With PET-OMat-S (machine-learned potential), we obtain for Pb2MoWO8 (I-4, #82) (-3% uniaxial strain along [110]) an energy relative to the unstrained cell of 3.918 meV/atom and a uniaxial stress, positive in tension of -2.696 GPa. Calculations on spinel dimagnesium silicate (-2.4% uniaxial strain along [110]) with GGA-PBEsol yield an energy relative to the unstrained cell of 5.521 meV/atom and a uniaxial stress, positive in tension of -7.656 GPa. With PET-OMAD-S (machine-learned potential), we obtain for Sn4S5Se3 (R3m, #160) (-1.5% uniaxial strain along [1-100]) an energy relative to the unstrained cell of 1.125 meV/atom and a uniaxial stress, positive in tension of -1.026 GPa. With PET-OMAD-S (machine-learned potential), we obtain for wurtzite CdS (P63mc) (-2.4% uniaxial strain along [0001]) an energy relative to the unstrained cell of 2.843 meV/atom and a uniaxial stress, positive in tension of -1.513 GPa.